Computed values

| Crystal | Case | Method | Remark | Relative energy (polar phase set to zero) [meV per 4-atom cell] |
|---|---|---|---|---|
| SnS-type SnSiSSe monolayer in which Si and S sit on the upper side and Sn and Se on the lower side | nonpolar reference, at the polar phase's lattice | LDA | not checked against measurements; the gap closes away from the polar form, so it's sensitive to the k-mesh | 532.84 |
| single-layer SnTe with the SnS-type structure | at +2% biaxial strain, in a form that is relaxed from a start with the two planes slid opposite ways, and the metals close together between the chalcogens, on the polar form's lattice | PBEsol | not checked against measurements; the gap closes, so it's sensitive to the k-mesh | 253.73 |
| monolayer of SnS-type Ge₂STe whose upper sublayer holds Ge and S and whose lower sublayer holds Ge and Te | off-centring reoriented along the zigzag axis, fixed polar-form cell | PBEsol | not checked against measurements; the gap closes away from the polar form, so it's sensitive to the k-mesh | 104.71 |
| SnS-type SnGeSeTe monolayer in which Ge and Te sit on the upper side and Sn and Se on the lower side | with the polar displacement along the diagonal, on its own relaxed lattice | LDA | not checked against measurements | 0.51 |
| an SnS-type monolayer of Sn2SSe (Sn and S above, Sn and Se below) | in a form that is relaxed from a start with the two planes slid opposite ways, and the metals close together between the chalcogens, on the polar form's lattice | PBEsol | not checked against measurements | 309.37 |
| an SnS-type monolayer of Sn2STe (Sn and S above, Sn and Te below) | in a form with the polar displacement turned along the zigzag axis, on the polar form's lattice | LDA | not checked against measurements; the gap closes away from the polar form, so it's sensitive to the k-mesh | 53.26 |
| SnS-type monolayer of SnSiS₂ (Si and S above, Sn and S below) | nonpolar reference, at the polar phase's lattice | PBEsol | not checked against measurements; the gap closes away from the polar form, so it's sensitive to the k-mesh | 453.90 |
| SnS-type SnSiSeTe monolayer in which Si and Se sit on the upper side and Sn and Te on the lower side | off-centring reoriented along the zigzag axis, fixed polar-form cell | r²SCAN | not checked against measurements; the gap closes away from the polar form, so it's sensitive to the k-mesh | 845.67 |